Within LDA, In2Al3GaP3As3 (P1) (remark: doubtful: it includes the strain energy of another functional's geometry) is found to have an energy of mixing from In2Ga4P3As3 and In2Al4P3As3 in the P1 structure of 3.529 meV/atom.
triclinic In4Al5Ga3P6As6 (P1) was studied in PBE0 (remark: doubtful: it includes the strain energy of another functional's geometry), where its energy of mixing from In2Ga4P3As3 and In2Al4P3As3 in the P1 structure equals 1.442 meV/atom.